Calculated properties

| Formula | Space group | Method | Density of states within about 0.2 eV of the Fermi level [states/eV per atom] | Mean Fermi velocity [10⁵ m/s] |
|---|---|---|---|---|
| indium antimonide | No. 166 | PBE | 0.597 | 11.21 |